Relaxed structures from a DFT study of P on Mg's site in MgZnSe2 (P-4m2)

They can include metastable forms and reference structures, such as a clean host or a free molecule. Learned potentials proposed many of the starting structures, and made any amorphous part.

A periodic cell (Mg11PSe24Zn12, charge +1), relaxed in r2SCAN+rVV10:
48
Lattice="-4.0806 -8.1612 -5.8158 4.0806 -8.1612 5.8158 -8.1612 4.0806 5.8158" pbc="T T T"
Zn -6.182 -6.137 -2.872
Se -2.04 -12.211 -1.537
Se -6.11 -8.163 -1.513
Se -2.028 -8.159 -1.51
Se -6.11 -4.082 -1.542
Se -2.045 -4.098 -1.529
Mg -4.081 -12.225 -0.01
Mg -4.07 -8.162 0.019
P -12.222 -4.081 0.01
Mg -8.134 -4.078 0.014
Mg -4.083 -4.1 0.004
Se -0.019 -14.303 1.529
Se -4.061 -10.208 1.536
Se 0.025 -10.207 1.537
Se -8.147 -6.125 1.517
Se -4.073 -6.126 1.537
Se 0.026 -6.109 1.548
Se -4.099 -2.052 1.518
Se -8.155 -2.034 1.518
Se -0.02 -2.001 1.517
Zn -6.107 -10.168 2.888
Zn -2.021 -10.195 2.904
Zn -10.142 -6.086 2.917
Zn -6.111 -6.118 2.917
Zn -2.033 -6.117 2.903
Zn -10.152 -2.063 2.922
Zn -6.126 -2.053 2.921
Zn -2.115 -2.022 2.933
Se -6.099 -12.251 4.257
Se -6.109 -8.16 4.294
Se -2.002 -8.158 4.28
Se 2.083 -8.163 4.296
Se -6.121 -4.084 4.295
Se -2.026 -4.07 4.271
Se -6.112 -0.004 4.289
Mg -4.055 -8.161 5.797
Mg 0.002 -8.171 5.838
Mg -8.154 -8.142 5.791
Mg -8.137 -4.075 5.835
Mg -4.07 -4.077 5.792
Mg -8.154 -0.014 5.787
Mg -4.08 -0.01 5.822
Se -4.073 -6.116 7.316
Se 0 -6.113 7.326
Se -4.062 -2.053 7.34
Zn -6.086 -6.171 8.7
Zn -2.049 -6.169 8.684
Zn -6.083 -1.98 8.705

A periodic cell (Mg11PSe24Zn12, charge +3), relaxed in HSE06:
48
Lattice="-4.0806 -8.1612 -5.8158 4.0806 -8.1612 5.8158 -8.1612 4.0806 5.8158" pbc="T T T"
Zn -6.309 -6.191 -2.847
Se -2.104 -4.177 -1.563
Se -6.169 -4.126 -1.569
Se -2.089 -12.154 -1.519
Se -6.098 -8.182 -1.511
Se -2.041 -8.167 -1.465
Mg -4.134 -12.172 0.009
Mg -4.141 -4.15 -0.016
Mg -4.088 -8.193 0.067
Mg -8.145 -4.105 0.052
Se -0.014 -14.535 1.34
Se -0.001 -1.803 1.328
Se -8.106 -6.153 1.499
Se -4.058 -6.138 1.531
Se -4.12 -2.073 1.454
Se -8.127 -2.027 1.463
Se -4.113 -10.221 1.617
Se 0.01 -10.23 1.562
Se 0.049 -6.088 1.55
Zn -2.038 -10.19 2.945
Zn -6.176 -10 2.878
Zn -6.073 -6.093 2.916
Zn -2.025 -6.111 2.892
Zn -10.028 -2.143 2.93
Zn -6.121 -2.083 2.894
Zn -2.215 -1.99 2.918
Zn -10.008 -6.037 2.956
Se -2 -4.03 4.214
Se -6.095 -8.106 4.346
Se -1.927 -8.139 4.287
Se -6.129 -4.078 4.295
Se -6.117 -0.05 4.302
Se -6.373 -12.237 4.468
Se 2.261 -8.161 4.455
Mg -8.17 -8.122 5.749
Mg -4.052 -4.06 5.731
Mg -8.19 -0.049 5.721
P 4.063 -8.168 5.799
Mg -3.997 -8.14 5.771
Mg -4.075 -0.027 5.808
Mg -0.001 -8.123 5.923
Mg -8.117 -4.08 5.858
Se -4.086 -6.088 7.286
Se -4.065 -2.068 7.323
Se -0.101 -6.045 7.367
Zn -6.072 -6.311 8.634
Zn -2.148 -6.281 8.695
Zn -6.056 -1.849 8.661

A periodic cell (Mg11PSe24Zn12, charge +2, net moment 1 μB), relaxed in HSE06 with forces of up to 0.11 eV/Å left:
48
Lattice="-4.0806 -8.1612 -5.8158 4.0806 -8.1612 5.8158 -8.1612 4.0806 5.8158" pbc="T T T"
Zn -6.212 -6.145 -2.868
Se -2.066 -12.175 -1.522
Se -6.104 -8.16 -1.514
Se -2.046 -8.154 -1.485
Se -6.159 -4.092 -1.538
Se -2.081 -4.12 -1.533
P -0.003 -16.298 0.007
Mg -4.11 -12.189 0.009
Mg -4.125 -4.111 0.001
Mg -4.087 -8.177 0.052
Mg -8.156 -4.085 0.05
Se -0.005 -1.904 1.398
Se -0.023 -14.346 1.461
Se -8.139 -6.134 1.514
Se -4.068 -6.124 1.535
Se -8.16 -2.023 1.502
Se -4.109 -2.047 1.492
Se -4.097 -10.209 1.596
Se 0.014 -10.19 1.571
Se 0.041 -6.097 1.561
Zn -2.035 -10.18 2.945
Zn -6.158 -10.091 2.907
Zn -6.097 -6.104 2.916
Zn -2.032 -6.101 2.904
Zn -10.108 -6.05 2.924
Zn -10.133 -2.086 2.923
Zn -6.133 -2.061 2.907
Zn -2.141 -1.986 2.907
Se -2.01 -4.03 4.24
Se -6.105 -8.13 4.328
Se -1.966 -8.131 4.3
Se -6.128 -4.076 4.296
Se -6.119 -0.022 4.304
Se -6.279 -12.251 4.385
Se 2.193 -8.161 4.387
Mg -8.164 -8.091 5.781
Mg -4.028 -8.146 5.796
Mg -8.137 -4.066 5.844
Mg -4.06 -4.061 5.76
Mg -8.177 -0.043 5.76
Mg -4.074 -0.006 5.812
Mg 0.001 -8.128 5.894
Se -4.078 -6.093 7.311
Se -4.065 -2.05 7.332
Se -0.046 -6.064 7.363
Zn -6.074 -6.217 8.687
Zn -2.1 -6.22 8.704
Zn -6.062 -1.924 8.703

A periodic cell (Mg11PSe24Zn12, charge +1), relaxed in HSE06:
48
Lattice="-4.0806 -8.1612 -5.8158 4.0806 -8.1612 5.8158 -8.1612 4.0806 5.8158" pbc="T T T"
Zn -6.169 -6.103 -2.863
Zn -2.03 -6.115 -2.884
Se -2.046 -12.204 -1.516
Se -6.108 -8.15 -1.515
Se -2.045 -8.148 -1.502
Se -6.169 -4.061 -1.499
Se -2.065 -4.079 -1.495
Mg -4.09 -12.217 0.004
Mg -8.154 -8.16 -0.009
Mg -4.081 -8.172 0.028
Mg -8.199 -4.075 0.038
Mg -4.12 -4.092 0.01
Se -0.027 -14.227 1.547
Se -8.154 -6.129 1.515
Se -4.072 -6.123 1.527
Se 0.031 -6.104 1.548
Se -8.18 -2.025 1.522
Se -4.1 -2.039 1.507
Se -0.012 -1.998 1.478
Se -4.079 -10.208 1.559
Se 0.008 -10.171 1.561
Zn -2.036 -10.18 2.941
Zn -6.139 -10.146 2.899
Zn -10.161 -6.08 2.916
Zn -6.109 -6.119 2.909
Zn -2.032 -6.102 2.907
Zn -6.136 -2.057 2.904
Zn -2.095 -2.003 2.906
Se -6.191 -12.258 4.292
Se 2.126 -8.161 4.314
Se -6.114 -8.15 4.313
Se -1.991 -8.133 4.306
Se -6.126 -4.083 4.295
Se -2.019 -4.048 4.269
Se -6.117 -0.017 4.297
P -8.148 -12.215 5.819
Mg -4.05 -8.164 5.799
Mg -8.16 -8.101 5.811
Mg -8.15 -4.062 5.83
Mg -4.068 -4.074 5.78
Mg -8.16 -0.018 5.791
Mg 0.026 -8.146 5.85
Se -4.079 -6.114 7.308
Se -0.011 -6.095 7.345
Se -4.068 -2.045 7.319
Zn -6.086 -6.174 8.704
Zn -2.065 -6.191 8.691
Zn -6.072 -1.973 8.714

A periodic cell (Mg11PSe24Zn12, net moment 1 μB), relaxed in HSE06:
48
Lattice="-4.0806 -8.1612 -5.8158 4.0806 -8.1612 5.8158 -8.1612 4.0806 5.8158" pbc="T T T"
Zn -6.262 -6.114 -2.883
Zn -1.99 -10.219 -2.837
Zn -2.008 -6.078 -2.842
Se -2.036 -12.287 -1.524
Se -6.158 -8.149 -1.514
Se -2.029 -8.149 -1.499
Se -6.193 -4.075 -1.511
Se -2.064 -4.021 -1.511
Mg -4.09 -8.157 -0.013
Mg 0.005 -8.158 0.037
Mg -8.292 -4.089 0.001
Mg -4.123 -4.083 -0.021
P -11.344 -4.056 0.619
Se -4.1 -10.203 1.488
Se -0.008 -10.246 1.504
Se -8.179 -6.136 1.513
Se -4.103 -6.119 1.504
Se 0.013 -6.064 1.498
Se -8.194 -2.033 1.501
Se -4.132 -2.014 1.467
Se -0.029 -14.304 1.618
Se 0.003 -1.965 1.573
Zn -6.176 -10.194 2.823
Zn -2.057 -10.209 2.881
Zn 2.016 -10.087 2.947
Zn -6.136 -6.134 2.899
Zn -2.038 -6.124 2.86
Zn -6.154 -2.05 2.883
Zn -2.162 -1.996 2.902
Zn 2.027 -6.239 2.955
Se -6.146 -12.286 4.144
Se -2.041 -4.063 4.239
Se -6.133 -8.196 4.263
Se -2.03 -8.161 4.256
Se -6.148 -4.087 4.276
Se -6.15 0.006 4.257
Se 2.236 -8.167 4.382
Mg 0.099 -8.17 5.684
Mg -8.156 -8.209 5.793
Mg -4.077 -8.177 5.764
Mg -4.085 -4.09 5.771
Mg -0.008 -4.076 5.783
Mg -4.132 -0.006 5.806
Mg -8.173 0.061 5.78
Se -0.037 -6.151 7.257
Se -4.151 -6.141 7.268
Se -4.135 -2.054 7.287
Zn -2.105 -6.184 8.599

A periodic cell (Mg11PSe24Zn12, charge -1), relaxed in HSE06 with forces of up to 0.17 eV/Å left:
48
Lattice="-4.0806 -8.1612 -5.8158 4.0806 -8.1612 5.8158 -8.1612 4.0806 5.8158" pbc="T T T"
Se -4.043 -6.092 -4.01
Zn -6.236 -6.023 -2.817
Zn -1.946 -6.033 -2.754
Se -1.997 -12.345 -1.497
Se -6.144 -8.129 -1.514
Se -1.981 -8.145 -1.463
Se -6.368 -4.044 -1.37
Se -2.057 -3.962 -1.436
Mg -4.069 -8.139 -0.03
Mg -4.197 -4.064 -0.039
Mg 0.029 -8.165 0.072
Mg -8.749 -4.068 0.199
P -11.543 -3.97 0.481
Se -4.069 -10.195 1.436
Se -0.002 -6.014 1.448
Se -0.051 -10.291 1.479
Se -4.1 -6.106 1.501
Se -4.091 -2.013 1.484
Se -8.161 -6.154 1.551
Se -8.162 -1.996 1.562
Se 0.113 -1.9 1.657
Zn -6.159 -10.245 2.761
Zn -2.026 -6.117 2.848
Zn -2.08 -10.285 2.918
Zn 1.994 -10.138 2.867
Zn -6.12 -6.159 2.919
Zn 2.01 -6.228 2.889
Zn -6.109 -2.045 2.908
Zn -2.076 -1.974 2.878
Zn -10.099 -6.166 3.049
Se -6.097 -12.334 3.948
Se -6.145 -8.253 4.247
Se -2.03 -8.174 4.223
Se 2.154 -8.193 4.231
Se -2.018 -4.06 4.232
Se -6.146 0.029 4.248
Se -6.131 -4.101 4.289
Mg 0.113 -8.206 5.639
Mg -4.076 -8.225 5.725
Mg -8.137 -8.313 5.844
Mg -4.06 -4.101 5.767
Mg 0.015 -4.107 5.785
Mg -4.123 0.026 5.784
Mg -8.146 0.188 5.815
Se -4.145 -6.186 7.209
Se 0.049 -6.204 7.219
Se -4.139 -2.036 7.236
Zn -2.053 -6.21 8.502

A periodic cell (Mg11PSe24Zn12, charge +3), relaxed in DD-RSH-CAM with forces of up to 0.12 eV/Å left:
48
Lattice="-4.0806 -8.1612 -5.8158 4.0806 -8.1612 5.8158 -8.1612 4.0806 5.8158" pbc="T T T"
Zn -6.301 -6.192 -2.849
Se -6.17 -4.126 -1.555
Se -2.09 -12.161 -1.503
Se -6.096 -8.183 -1.495
Se -2.104 -4.171 -1.547
Se -2.04 -8.168 -1.448
Mg -4.135 -12.172 0.009
Mg -4.142 -4.15 -0.017
Mg -4.087 -8.193 0.067
Mg -8.144 -4.104 0.054
Se -0.014 -14.542 1.32
Se 0 -1.797 1.31
Se -4.115 -2.073 1.438
Se -8.132 -2.025 1.448
Se 0.01 -10.232 1.547
Se -8.113 -6.154 1.484
Se -4.059 -6.139 1.516
Se 0.048 -6.085 1.535
Se -4.112 -10.221 1.601
Zn -2.038 -10.19 2.945
Zn -6.177 -10.007 2.879
Zn -6.075 -6.094 2.916
Zn -2.026 -6.11 2.893
Zn -10.036 -2.142 2.931
Zn -6.121 -2.081 2.892
Zn -2.209 -1.99 2.918
Zn -10.016 -6.039 2.958
Se -2.001 -4.031 4.231
Se -1.925 -8.138 4.302
Se -6.129 -4.077 4.31
Se -6.117 -0.045 4.316
Se -6.096 -8.11 4.361
Se -6.379 -12.236 4.486
Se 2.268 -8.16 4.474
Mg -8.171 -8.122 5.748
Mg -4.051 -4.061 5.732
Mg -8.191 -0.05 5.719
P 4.063 -8.168 5.799
Mg -3.996 -8.139 5.77
Mg -4.073 -0.029 5.808
Mg -0.001 -8.123 5.925
Mg -8.118 -4.081 5.86
Se -4.086 -6.088 7.27
Se -4.065 -2.07 7.307
Se -0.094 -6.045 7.351
Zn -6.072 -6.303 8.636
Zn -2.146 -6.274 8.694
Zn -6.056 -1.856 8.663

A periodic cell (Mg11PSe24Zn12, charge +2, net moment 1 μB), relaxed in DD-RSH-CAM with forces of up to 0.15 eV/Å left:
48
Lattice="-4.0806 -8.1612 -5.8158 4.0806 -8.1612 5.8158 -8.1612 4.0806 5.8158" pbc="T T T"
Zn -6.21 -6.145 -2.868
Se -2.067 -12.178 -1.507
Se -6.103 -8.161 -1.499
Se -2.046 -8.155 -1.469
Se -6.161 -4.092 -1.523
Se -2.082 -4.116 -1.517
P -0.003 -16.297 0.01
Mg -4.11 -12.188 0.009
Mg -4.126 -4.111 0.001
Mg -4.086 -8.177 0.051
Mg -8.155 -4.085 0.051
Se -0.023 -14.347 1.44
Se -0.004 -1.901 1.373
Se -8.143 -6.134 1.499
Se -4.069 -6.125 1.519
Se 0.041 -6.096 1.546
Se -8.163 -2.023 1.486
Se -4.105 -2.047 1.477
Se -4.097 -10.209 1.58
Se 0.013 -10.19 1.556
Zn -2.035 -10.18 2.945
Zn -6.159 -10.095 2.907
Zn -10.113 -6.051 2.925
Zn -6.098 -6.104 2.916
Zn -2.033 -6.101 2.905
Zn -10.135 -2.086 2.925
Zn -6.133 -2.06 2.905
Zn -2.137 -1.986 2.906
Se -6.105 -8.132 4.343
Se -1.965 -8.13 4.314
Se -6.128 -4.075 4.311
Se -2.009 -4.029 4.256
Se -6.119 -0.019 4.318
Se -6.286 -12.252 4.408
Se 2.201 -8.162 4.41
Mg -8.165 -8.088 5.779
Mg -4.027 -8.145 5.796
Mg -8.137 -4.066 5.845
Mg -4.06 -4.061 5.76
Mg -8.178 -0.046 5.758
Mg -4.072 -0.007 5.812
Mg 0.001 -8.128 5.895
Se -4.078 -6.092 7.295
Se -0.042 -6.064 7.347
Se -4.066 -2.051 7.316
Zn -6.074 -6.214 8.687
Zn -2.098 -6.217 8.702
Zn -6.061 -1.927 8.704

A periodic cell (Mg11PSe24Zn12, charge +1), relaxed in DD-RSH-CAM:
48
Lattice="-4.0806 -8.1612 -5.8158 4.0806 -8.1612 5.8158 -8.1612 4.0806 5.8158" pbc="T T T"
Zn -6.169 -6.101 -2.863
Zn -2.029 -6.116 -2.883
Se -2.046 -12.207 -1.503
Se -6.108 -8.151 -1.503
Se -2.044 -8.15 -1.491
Se -6.166 -4.061 -1.485
Se -2.061 -4.078 -1.485
Mg -4.089 -12.215 0.006
Mg -8.155 -8.16 -0.008
Mg -4.08 -8.168 0.027
Mg -8.191 -4.074 0.04
Mg -4.115 -4.09 0.01
Se -0.008 -2.001 1.446
Se -0.028 -14.22 1.53
Se -4.082 -10.203 1.544
Se 0.009 -10.168 1.544
Se -8.161 -6.127 1.503
Se -4.074 -6.122 1.516
Se 0.03 -6.107 1.537
Se -8.182 -2.024 1.508
Se -4.095 -2.037 1.497
Zn -2.036 -10.181 2.937
Zn -6.14 -10.148 2.9
Zn -10.164 -6.082 2.917
Zn -6.112 -6.116 2.909
Zn -2.033 -6.103 2.908
Zn -6.136 -2.053 2.903
Zn -2.09 -2.006 2.909
Se -6.201 -12.266 4.317
Se -6.116 -8.151 4.324
Se 2.14 -8.168 4.341
Se -1.992 -8.136 4.318
Se -6.127 -4.08 4.306
Se -2.021 -4.049 4.286
Se -6.119 -0.012 4.309
P -8.151 -12.214 5.826
Mg -4.052 -8.161 5.799
Mg -8.16 -8.095 5.809
Mg -8.15 -4.061 5.829
Mg -4.071 -4.073 5.782
Mg -8.161 -0.03 5.788
Mg 0.022 -8.147 5.852
Se -4.079 -6.112 7.296
Se -0.006 -6.096 7.328
Se -4.069 -2.044 7.309
Zn -6.087 -6.178 8.701
Zn -2.063 -6.192 8.686
Zn -6.075 -1.975 8.714

A periodic cell (Mg11PSe24Zn12, net moment 1 μB), relaxed in DD-RSH-CAM:
48
Lattice="-4.0806 -8.1612 -5.8158 4.0806 -8.1612 5.8158 -8.1612 4.0806 5.8158" pbc="T T T"
Zn -6.262 -6.116 -2.885
Zn -1.992 -10.219 -2.839
Zn -2.009 -6.078 -2.844
Se -2.036 -12.286 -1.509
Se -6.156 -8.149 -1.499
Se -2.03 -8.149 -1.485
Se -6.19 -4.076 -1.498
Se -2.064 -4.022 -1.496
Mg -4.091 -8.158 -0.013
Mg 0.005 -8.158 0.037
Mg -8.284 -4.088 0
Mg -4.123 -4.083 -0.02
P -11.338 -4.056 0.625
Se -4.102 -10.204 1.474
Se -0.008 -10.245 1.49
Se -8.181 -6.136 1.496
Se -4.103 -6.119 1.49
Se 0.014 -6.064 1.484
Se -8.196 -2.032 1.485
Se -4.132 -2.015 1.453
Se -0.031 -14.308 1.598
Se 0.003 -1.962 1.553
Zn -6.178 -10.194 2.826
Zn -2.057 -10.21 2.881
Zn 2.018 -10.088 2.947
Zn -6.137 -6.133 2.898
Zn -2.037 -6.123 2.861
Zn -6.155 -2.05 2.882
Zn -2.16 -1.994 2.9
Zn 2.029 -6.238 2.956
Se -6.145 -12.287 4.165
Se -6.134 -8.196 4.278
Se -2.03 -8.161 4.27
Se -6.148 -4.086 4.29
Se -2.041 -4.062 4.253
Se -6.15 0.006 4.273
Se 2.232 -8.167 4.399
Mg 0.098 -8.17 5.686
Mg -8.156 -8.209 5.794
Mg -4.076 -8.177 5.763
Mg -4.085 -4.091 5.769
Mg -0.008 -4.077 5.782
Mg -4.131 -0.007 5.805
Mg -8.173 0.06 5.78
Se -0.039 -6.149 7.243
Se -4.152 -6.141 7.252
Se -4.135 -2.054 7.272
Zn -2.106 -6.185 8.601

A periodic cell (Mg11PSe24Zn12, charge -1), relaxed in DD-RSH-CAM with forces of up to 0.14 eV/Å left:
48
Lattice="-4.0806 -8.1612 -5.8158 4.0806 -8.1612 5.8158 -8.1612 4.0806 5.8158" pbc="T T T"
Se -4.048 -6.093 -4.022
Zn -6.241 -6.023 -2.815
Zn -1.946 -6.035 -2.757
Se -1.997 -12.341 -1.483
Se -6.143 -8.128 -1.5
Se -1.983 -8.144 -1.448
Se -6.366 -4.044 -1.353
Se -2.058 -3.966 -1.42
Mg -4.071 -8.138 -0.029
Mg -4.198 -4.064 -0.038
Mg 0.028 -8.164 0.072
Mg -8.739 -4.068 0.197
P -11.532 -3.97 0.486
Se -4.069 -10.196 1.422
Se 0 -6.014 1.434
Se -0.049 -10.289 1.466
Se -8.162 -6.154 1.535
Se -4.099 -6.105 1.486
Se -8.162 -1.994 1.545
Se -4.092 -2.014 1.47
Se 0.111 -1.899 1.641
Zn -6.159 -10.242 2.763
Zn -2.026 -6.117 2.848
Zn -2.081 -10.287 2.919
Zn 1.997 -10.143 2.868
Zn -6.12 -6.159 2.917
Zn 2.012 -6.225 2.89
Zn -6.11 -2.046 2.907
Zn -2.076 -1.973 2.878
Zn -10.101 -6.163 3.046
Se -6.09 -12.336 3.959
Se -2.03 -8.174 4.237
Se 2.145 -8.194 4.244
Se -2.018 -4.059 4.246
Se -6.147 -8.252 4.263
Se -6.132 -4.101 4.303
Se -6.148 0.027 4.265
Mg 0.109 -8.206 5.642
Mg -4.076 -8.225 5.724
Mg -8.138 -8.312 5.847
Mg -4.061 -4.101 5.766
Mg 0.015 -4.107 5.785
Mg -4.122 0.026 5.784
Mg -8.147 0.188 5.817
Se -4.145 -6.185 7.193
Se 0.047 -6.203 7.203
Se -4.139 -2.036 7.221
Zn -2.054 -6.215 8.502

A periodic cell (Mg11PSe24Zn12, charge +1), relaxed in HSE06:
48
Lattice="-4.0806 -8.1612 -5.8158 4.0806 -8.1612 5.8158 -8.1612 4.0806 5.8158" pbc="T T T"
Zn -6.182 -6.141 -2.876
Se -2.043 -12.212 -1.533
Se -6.11 -8.163 -1.507
Se -2.033 -8.154 -1.506
Se -6.111 -4.089 -1.535
Se -2.047 -4.103 -1.523
Mg -4.084 -12.223 -0.008
Mg -4.072 -8.164 0.022
P -12.217 -4.078 0.004
Mg -8.13 -4.081 0.01
Mg -4.084 -4.106 0.005
Se -0.02 -14.327 1.508
Se -4.065 -10.208 1.533
Se 0.026 -10.207 1.543
Se -8.153 -6.125 1.508
Se -4.075 -6.128 1.533
Se 0.028 -6.106 1.542
Se -4.095 -2.054 1.508
Se -8.152 -2.035 1.503
Se -0.024 -1.98 1.493
Zn -6.111 -10.166 2.892
Zn -2.026 -10.198 2.913
Zn -10.148 -6.081 2.915
Zn -6.119 -6.118 2.912
Zn -2.033 -6.116 2.906
Zn -10.146 -2.065 2.914
Zn -6.126 -2.05 2.912
Zn -2.111 -2.018 2.928
Se -6.098 -12.248 4.271
Se -6.11 -8.158 4.299
Se -2.006 -8.157 4.289
Se 2.098 -8.168 4.329
Se -6.123 -4.081 4.295
Se -2.025 -4.065 4.271
Se -6.108 -0.008 4.295
Mg -4.058 -8.155 5.799
Mg -0.002 -8.17 5.842
Mg -8.155 -8.142 5.792
Mg -8.138 -4.074 5.837
Mg -4.072 -4.079 5.79
Mg -8.152 -0.013 5.786
Mg -4.078 -0.012 5.822
Se -4.063 -6.114 7.318
Se -0.002 -6.112 7.322
Se -4.063 -2.054 7.332
Zn -6.079 -6.173 8.705
Zn -2.04 -6.165 8.698
Zn -6.08 -1.99 8.71
